DFT results

crystal, space group, system, functional, remark, result
"Mg–Ca pair (neutral atoms, isolated)", -, energetically most favorable electronic state identified, scalar-relativistic r²SCAN, -, HOMO eigenvalue at an interatomic distance of 0.125 Å -3.39 eV; HOMO eigenvalue at an interatomic distance of 0.15 Å -3.30 eV; HOMO eigenvalue at an interatomic distance of 0.2 Å -2.15 eV; HOMO eigenvalue at an interatomic distance of 0.25 Å -4.65 eV; HOMO eigenvalue at an interatomic distance of 0.3 Å -5.80 eV; HOMO eigenvalue at an interatomic distance of 0.35 Å -5.94 eV
tetragonal Pt2Si, No. 139, "(101)-oriented surface, outer planes as cut: Pt/Si/Pt/Pt at depths of 0.0/0.8/1.7/3.3 Å, axes: 4.0 × 4.0 × 6.0 Å", optB88-vdW//rev-vdW-DF2, not checked against measurements, surface energy per unit area 1.4 J/m^2
cubic Mo, No. 229, "unsupported (100) film with a thickness of 0.63 nm, made, 4 atomic planes, ordered array of 10.1 N adatoms per nm² on the upper surface", PBEsol on rescaled r²SCAN geometries, this method missed its lab check on elements' work functions, average work function of the top and bottom surfaces 3.89 eV
cubic ScN, No. 225, "(111) CTB centred on an anion layer, periodic images 28 Å apart", HSE06 on r²SCAN geometries, not checked against measurements; a shift away from the gap comes only from the repetition, calculated BGN 0.055 eV; valence band maximum relative to that of the perfect crystal 0.146 eV; conduction band offset relative to the perfect crystal (positive upward) 0.091 eV
ScF3(100) at its fivefold site, -, "top Sc atom (originally bonded to 5 F) carrying 1 C2H5 (the surface has 1 F fewer), 1.62 nm² cell", r²SCAN+rVV10, -, "Sc Bader charge 2.17 e; total ligand charge from Bader analysis -0.55 e; displacement of the Sc atom away from the surface 0.18 Å; shortest bond length between the Sc atom and the surface 2.04 Å; Nb(Sc–surface), remaining 5"
InGaZnO4 in a low-density amorphous state at 5.24 g/cm³, -, "In atom (bonded to 6 O at 2.11 to 2.37 Å), pristine, quenched model 1", r²SCAN with semicore states, "such values missed their lab check, which had only other elements; a learned potential made the glass", ¹¹⁵In NQCC (C_Q) -162 MHz
amorphous indium gallium zinc oxide with an atomic ratio of In:Ga:Zn = 2:1:1, -, "Ga atom (bonded to 4 O; 2.91 Å from the defect) at an O vacancy (charge 0; the missing O was bonded to 1 In, 1 Ga and 1 Zn; nearest metals Zn at 1.5 Å, Ga at 1.7 Å, In at 2.1 Å, Ga at 2.9 Å and Zn at 3.5 Å)", DFT (r2SCAN), such values missed their lab check; a learned potential made the glass, C_Q(⁷¹Ga) 23.9 MHz; asymmetry parameter η of the electric field gradient tensor 0.68
Zr-substituted rutile TiO2 (1 Zr_Ti per 8-f.u. cell), -, "(110) film at -2% biaxial strain, space group Imm2, the ideal rutile cell's axes a ≤ b", DFT (LDA), the same calculation in PBEsol on the r2SCAN+rVV10 structure missed its lab check; for one orientation of the dopants, electronic contribution to the permittivity along a 6.91; electronic dielectric constant ε∞ along b 6.91; optical dielectric constant along the c axis 8.13
V_Si near the HfO2/Si(001) interface, -, "0.3 Å into the Si from interface 1, the upper (001) face of Si against HfO2, at a site bonded to 2 O + 2 Si", TASK, one site in one model; shallow levels aren't counted; includes a wider rearrangement of the stack, equilibrium charge state at EF = E_VBM of Si 0.00 e; stable charge state with the Fermi level at the conduction band minimum of Si -2 e
"clean Si(001)-(2×1) surface, εxx = εyy = −3.0%", -, "reaction Ge (adatom) + Si (top layer) → Ge (top layer) + Si (adatom) (incorporation of an adatom), periodic surface cell, 2.22 nm²", HSE06-D3(BJ)//r²SCAN+rVV10, not checked against measurements, E_inc (negative = favorable) 0.07 eV
HfN, Fm-3m, "randomly placed Ta atoms on Hf sites, 2.9 per 100 lattice sites, or 6% of the Hf sites", DFT (PBEsol), -, typical spacing from one tantalum atom to the closest other tantalum atom 4.79 Å; typical distance d(Ta–Hf) to the closest Hf atom 3.13 Å; typical distance d(Ta–N) to the closest N atom 2.24 Å; typical spacing from one hafnium atom to the closest other hafnium atom 3.15 Å; typical distance d(Hf–N) to the closest N atom 2.23 Å; typical spacing from one nitrogen atom to the closest other nitrogen atom 3.15 Å
the Σ19 (331)[1-10] symmetric tilt grain boundary in CsCl-type IrAl, -, -, r²SCAN + Landauer transport, this method missed its lab check on pure metals' clean boundaries; may not be converged, RA product 8.20 fΩ m²; mean reflection coefficient for electrons 71.8 %; G/A (Landauer) 0.08747 ×10¹⁵ S/m²
the aqueous cleavage of the Al-N bond of [Al(OH)3-NH2]⁻ (a cluster model of AlN in an alkali) by HF with H3O⁺, -, "3 further explicit waters, etchant at 1 mol/L, its parts already together, a path on which the metal first binds the new group", DLPNO-CCSD(T)/CBS//B3LYP-D4 plus ωB97M-V/SMD solvation, "this method missed its lab check; the metal has fewer neighbors than in many solids, so may react far more easily than its film; the metal may hold too few waters; ωB97M-V's barriers on metals are below measured ones", "overall free-energy barrier ΔG‡ (25 °C, largest climb from the reactants or any earlier minimum) 29.4 kJ mol⁻¹; log10(k_Eyring/s⁻¹) per bond at 25 °C with 1 mol/L pre-associated etchant 7.6"
dissociation of adsorbed H2 into 2 adsorbed H atoms on Ir(111) at a F precoverage of 13.6 nm⁻², -, cell cross-section 1.03 nm^2, harmonic transition-state theory on rev-vdW-DF2, this method missed its lab check on clean surfaces' barriers, "log10 of the forward rate constant in s⁻¹ at 200 °C 10.1; log10 of the forward rate constant in s⁻¹ at 300 °C 10.6; log10 of the forward rate constant in s⁻¹ at 400 °C 10.9; log10 of the reverse rate coefficient in s⁻¹ per surface site at 300 °C, for unit coverages of the reacting species 10.3; base-10 logarithm of the reaction probability per incident gas molecule at 300 °C, if not blocked by the layer 0.0"
amorphous indium gallium zinc oxide with an atomic ratio of In:Ga:Zn = 3:1:2, -, "Zn atom (neighbours O at 1.95, 1.98, 1.99 and 2.48 Å; H at 1.77 Å; nearest metal Zn at 2.89 Å; 1.77 Å from the defect) at interstitial H (charge -1; as H on metal; nearest metals Zn at 1.8 Å, In at 1.9 Å, Zn at 2.5 Å, In at 2.7 Å and Ga at 3.3 Å)", LAK ΔSCF on r²SCAN geometries, "not checked against measurements; a learned potential made the glass; usually not the lowest form at this charge; includes a lasting rearrangement of the glass; without the cell's charged background, about 0.2 eV higher per unit of positive charge", Zn 2p XPS binding energy shift vs. the mean over Zn atoms in the defect-free film 0.06 eV
bare (110) face of tungsten, -, "tetrakis(dimethylamido)hafnium adsorbed on a full inhibitor layer of ethanethiol (bound by EtSH → C2H5S* + ½ H2; 6.1 per nm²), less one molecule per cell,, simulation cell cross-section 1.48 nm²", rev-vdW-DF2//r²SCAN+rVV10, not checked against measurements, E_ads of the molecule (negative = bound) -0.47 eV
tetragonal WSi2, No. 139, "vacancy-mediated migration of Ni, replacing silicon, with a silicon-site vacancy as its partner", DFT (r2SCAN), "not checked against measurements; a lower, disordered structure isn't counted; activation energies built on it missed their lab check", "migration barrier within the (001) plane 0.44 eV; upper-bound activation energy for migration in three dimensions 2.26 eV; highest transition-state energy among the impurity hops, referenced to the ground-state impurity–vacancy complex 0.44 eV"
cubic GaP, No. 216, "C substituting for Ga at an intrinsic stacking fault (ISF) on (111), +1 charge state, referenced to the corresponding bulk site on the energetically favored side of the polar fault", r²SCAN (VASP), not checked against measurements; uncertain by about 0.005 eV from the potential step across the fault, "E_seg (hexagonal stacking, 0.4 Å from the fault midplane toward the cation face) 0.023 eV; E_site (hexagonal stacking, 2.8 Å from the fault midplane toward the anion face) 0.077 eV; site energy at 3.6 Å from the fault center toward the cation face (cubic stacking) -0.027 eV; relative defect energy ΔE at a cubic (k) site 5.9 Å from the fault mid-plane towards the anion-polar face 0.023 eV; site energy at 9.9 Å from the fault center toward the cation face (cubic stacking) 0.004 eV"
adsorbate-free Al (111) facet, -, "Cl atom (bonded to Al of the surface) of reacted SiCl4 (split into Cl3Si (on Al) and Cl (on Al)), surface coverage 0.91 nm⁻²", PBEsol ΔSCF on r²SCAN+rVV10 geometries, "its lab check passed, but had no case like this; other products may be lower", BE(Cl 2p3/2) relative to the Fermi edge with single-line experimental calibration 198.15 eV
hexagonal Os, No. 194, "unsupported (10-10) film with a thickness of 1.19 nm, made, 10 atomic layers, both surfaces Os-terminated and cleaved 0.79 Å above the next layer, T = 300 K, transport along [0001]", PBEsol + non-self-consistent spin-orbit coupling on rescaled r²SCAN geometries, not checked against measurements; functionals differ widely on its moments, ballistic electrical conductance per unit transverse length 12.9 G₀/nm; ballistic conductance per unit cross-sectional area 0.843 ×10¹⁵ S/m²; ballistic conductance per unit area relative to bulk 0.605; conductivity relative to bulk at the same constant relaxation time 0.327
Al3Sc, -, "(332) surface, L12 structure, unreconstructed, vicinal to (111), lowest-energy edge termination in PBEsol at midway chemical potentials, whose least coordinated atom is Al with 7 neighbours, with 0.33 fewer Sc atoms per period than the crystal and its terraces would have", r²SCAN+rVV10 on rescaled PBEsol geometries, not checked against measurements, work function Φ 4.3 eV
non-crystalline In2O3, -, "O atom (bonded to 4 In; 2.99 Å from the defect) at interstitial H (charge -1; as H on metal; nearest metals In at 1.9 Å, In at 1.9 Å, In at 2.6 Å, In at 2.6 Å and In at 3.8 Å)", LAK on r²SCAN geometries, such values missed their lab check; a learned potential made the glass; usually not the lowest form at this charge, ¹⁷O quadrupolar coupling constant C_Q -1.89 MHz
nitrogen vacancy near the SiO2/GaN(1-100) interface, -, "6.2 Å from interface 2 on the GaN side, site with 4 Ga neighbors", DFT (r2SCAN), one site in one model; the same calculation in HSE06 missed its lab check, effective U for charge state +2 0.00 eV; effective U for charge state +1 2.52 eV; effective U for charge state 0 0.21 eV
a-SiO2 surface with OH coverage of 4.1 nm⁻², -, "etch step (*O)2SiF2 + HBr(g) → (*O)SiBrF2 + *OH (HBr breaking the Si-O back bond; once the site has reacted with 1 HF), reacting Si: initial d(Si-F) = 1.57, 1.58 Å, d(Si-O) = 1.60, 1.61 Å, 1.61 Å bond broken, 1.45 nm² supercell", HSE06-D3(BJ)//r²SCAN+rVV10, "not checked against measurements; one patch of a glass that a learned potential made; one site of one small amorphous model; the surface is metastable, as it has a lower form", ΔE_ads prior to reaction (< 0 when bound) -0.47 eV; energy of reaction (infinitely separated reactants to product) 0.01 eV; reaction energy from separated reactants to product at the most favorable site found -0.06 eV
"H-saturated Si(100)-(2×1) dimer surface, one H per dimer atom", -, "reaction Si-H* + MoCl5 → Si-MoCl4* + HCl (ligand exchange on a hydrogen-ended surface), periodic surface cell, 1.18 nm²", transition-state theory on HSE06-D3(BJ)//r²SCAN+rVV10, not checked against measurements, log10(k/s⁻¹) from the adsorbed state at 300 °C 7.6; log10(k/s⁻¹) from the adsorbed state at 400 °C 8.4
anatase (TiO2), -, "Fe(Ti) defect, charge +1, spin 3/2, about D2d symmetry, nucleus: Ti with 6 O at 1.91 to 2.01 Å, 3.8 Å from the atom with the most spin, mean of 4 alike", r²SCAN on HSE06 geometries, "hardly checked against measurements for such a metal; a lower, rearranged state exists; in a test radical the isotropic part was over 25% off the all-electron value", isotropic HFCC of titanium-47 -0.52 MHz; ⁴⁷Ti anisotropic hyperfine coupling b (A∥ = a + 2b) -0.14 MHz
amorphous In-Ga-Zn oxide (In:Ga:Zn = 1:3:6), -, "Zn atom (neighbours O at 1.97, 2.00, 2.03 and 2.08 Å; nearest metal Ga at 3.02 Å; 4.73 Å from the defect) at an O vacancy (charge +1; the missing O was bonded to 1 Ga and 3 Zn; nearest metals Zn at 1.7 Å, Zn at 1.9 Å, Zn at 2.2 Å, Zn at 2.9 Å and Ga at 2.9 Å)", DFT (r2SCAN), not checked against measurements; a learned potential made the glass; the isotropic part lacks core polarization; this form is never the stable one in HSE06, zinc-67 isotropic hyperfine constant 10.9 MHz; smallest-magnitude ⁶⁷Zn A-tensor principal component 10.5 MHz; intermediate-magnitude ⁶⁷Zn A-tensor principal component 10.7 MHz; ⁶⁷Zn hyperfine coupling Azz (largest-magnitude principal value) 11.5 MHz
V_O near the a-Al2O3/a-SiO2 interface, -, "at a depth of 2.1 Å in amorphous Al2O3 from interface 2, 3-fold coordinated by Al", TASK, one site in one model; includes a wider rearrangement of the stack; not converged with the cell's size; a lower structure may be missing; the same calculation in HSE06 missed its lab check, (+2/0) charge transition level above the VBM of amorphous Al2O3 2.29 eV
orthorhombic LuGe2, No. 63, "(101) surface orientation, [10-1] transport direction, no grain boundaries, purely diffuse surface scattering", r²SCAN + a Boltzmann size-effect model, not checked against measurements; its bulk resistivity comes from a calculation that missed its lab check, thin-film resistivity at 295 K and 5 nm thickness 28.5 μΩ cm; thin-film resistivity at 295 K and 10 nm thickness 23.9 μΩ cm; thin-film resistivity at 295 K and 20 nm thickness 21.5 μΩ cm
the reaction Al(C2H5)3* + RhCl(CO)2* → Al(C2H5)3Cl* + Rh(CO)2* on Al/Rh-terminated RhAl(110), -, -, RPBE//rev-vdW-DF2, this method puts whole depositions too far uphill, ΔE_rxn (species adsorbed separately) -0.51 eV
[AlCl2(H2O)4]⁺ cation in water, -, singlet with an octahedral ligand arrangement, ωB97M-V/SMD//B3LYP-D4 with 12 explicit outer waters, a structure keeps a stray imaginary mode, total charge on the outer waters from IAO population analysis 0.60 e
a-Al2O3 with a surface OH coverage of 7.2 per nm², -, "reaction Mo(C6H6)2 → Mo(C6H6)* + C6H6 at a full inhibitor layer of bis(dimethylamino)dimethylsilane (bound by SiMe2(NMe2)2 + H* → SiC4H12N* + C2H7N; 1.8 per nm²), less one molecule per cell,, A = 1.11 nm², P = 10 Pa", transition-state theory on HSE06-D3(BJ)//r²SCAN+rVV10, "not checked against measurements; a structure isn't fully relaxed; from a constrained structure, not a true saddle; one patch of a glass that a learned potential made; the slab has a lower form; the true top may be higher; with estimated vibrations", "log₁₀ of the net reaction rate per surface site (s⁻¹) at 150 °C, side reactions ignored -16.5; log₁₀ of the net reaction rate per surface site (s⁻¹) at 250 °C, side reactions ignored -12.4; log₁₀ of the net reaction rate per surface site (s⁻¹) at 350 °C, side reactions ignored -9.9"